1. barium titanium selenide (No. 156), applied [0001]–[11-20] shear of +3%: optB88-vdW strain energy 2.187 meV per atom, shear stress 0.846 GPa
2. Ag2Ta2Se5S (Cm), +1% uniaxial strain along [010]: PET-OMAD-S (machine-learned potential) strain energy 0.711 meV per atom, uniaxial stress σ (positive in tension) 1.106 GPa
3. zinc-blende ZnTe, applied [110]–[001] shear of +2.25%: MACE-MPA-0 (machine-learned potential) strain energy 1.357 meV per atom, shear stress 0.646 GPa
4. Ti2CoCuAl4 (R-3m), +1% biaxial strain in the (11-20) plane: SevenNet-l3i5 (machine-learned potential) strain energy 1.213 meV per atom, average of the two in-plane principal stresses (tension taken as positive) 1.346 GPa
5. GaIn3As2Sb2 (No. 25), -1% uniaxial deformation along [010]: PBEsol strain energy 0.600 meV per atom, uniaxial stress σ (positive in tension) -0.558 GPa
6. As4Te3 (No. 166), biaxial ε∥ = -1.6%, (0001) plane: r²SCAN strain energy 3.457 meV per atom, average of the two in-plane principal stresses (tension taken as positive) -1.235 GPa
7. SnFe3 (No. 194), uniaxial strain ∥ [1-100]: +1%, transverse dimensions constant: PET-OMat-S (machine-learned potential) strain energy 0.823 meV per atom, uniaxial stress σ (positive in tension) 1.885 GPa
8. GaIn4Sb2As3 (No. 8), biaxial ε∥ = +1%, (100) plane: PBEsol strain energy 1.529 meV per atom, average of the two in-plane principal stresses (tension taken as positive) 1.013 GPa
9. Si2CGe (No. 26), biaxial ε∥ = -1.5%, (100) plane: GFN1-xTB (tight binding) strain energy 6.095 meV per atom, average of the two in-plane principal stresses (tension taken as positive) -4.048 GPa
10. Ag2Au6Mn (No. 12), biaxial ε∥ = +1.2%, (100) plane: PET-OMat-S (machine-learned potential) strain energy 2.086 meV per atom, average of the two in-plane principal stresses (tension taken as positive) 1.595 GPa
11. C28H14Cl2N4 (No. 2), biaxial ε∥ = +0.75%, (001) plane: r2SCAN+D3(BJ) strain energy 0.064 meV per atom, average of the two in-plane principal stresses (tension taken as positive) 0.142 GPa
12. Sr2GaP2O8F2 (P21/c), +1.5% biaxial strain in the (001) plane, other dimensions held: r²SCAN strain energy 3.448 meV per atom, average of the two in-plane principal stresses (tension taken as positive) 2.790 GPa
13. Hf3NbO8 (P-4m2), -1.5% biaxial strain in the (001) plane: r²SCAN (remark: doubtful) strain energy 10.23 meV per atom
14. In3AlSbP2As (Ima2), +1% biaxial strain in the (001) plane: r²SCAN strain energy 1.447 meV per atom, average of the two in-plane principal stresses (tension taken as positive) 0.856 GPa
15. SnBa6O8 (No. 225), biaxial ε∥ = +3%, (001) plane: r²SCAN (remark: doubtful: two programs disagree under PBEsol) strain energy 14.74 meV per atom
16. NbTaAs2 (No. 44), biaxial ε∥ = -1.2%, (001) plane: vdW-DF2 strain energy 4.361 meV per atom, average of the two in-plane principal stresses (tension taken as positive) -3.043 GPa
17. NiCoFe14 (No. 139), biaxial ε∥ = -1%, (001) plane: MEAM (force field) strain energy 1.502 meV per atom, average of the two in-plane principal stresses (tension taken as positive) -2.035 GPa
18. Y3Ge7 (No. 65), biaxial ε∥ = +2.4%, (001) plane: PET-OMat-S (machine-learned potential) strain energy 8.649 meV per atom, average of the two in-plane principal stresses (tension taken as positive) 2.642 GPa
19. hexagonal strontium nickelate (No. 194), biaxial ε∥ = +2.4%, (11-20) plane: r2SCAN+SOC strain energy 10.21 meV per atom, average of the two in-plane principal stresses (tension taken as positive) 5.516 GPa
20. Al2MnV (No. 123), (001) in-plane biaxial strain of +3%, no out-of-plane cell relaxation: LDA strain energy 25.44 meV per atom, average of the two in-plane principal stresses (tension taken as positive) 9.868 GPa
21. AlGaIn4N6 (No. 143), applied [11-20]–[1-100] shear of +1.5%: CHGNet 0.3.0 (machine-learned potential) strain energy 0.357 meV per atom, shear stress 0.541 GPa
22. TiHfS3Se (No. 6), biaxial ε∥ = +1.5%, (100) plane: r2SCAN+D3(BJ) strain energy 4.695 meV per atom, average of the two in-plane principal stresses (tension taken as positive) 2.448 GPa
23. TiHf3S8, nanosheet, biaxial in-plane strain ε = -1.5%: PET-OMat-S (machine-learned potential) strain energy 5.117 meV per atom, average in-plane stress σ2D (+ tensile, − compressive) -1.512 N/m
24. delta-tungsten mononitride (No. 187), applied [0001]–[1-100] shear of +4.5%: CHGNet 0.3.0 (machine-learned potential) strain energy 4.584 meV per atom, shear stress 2.696 GPa